DFT results

Ag8TaZr in No. 65; MACE-MPA-0 (machine-learned potential); bulk elastic modulus: 94 GPa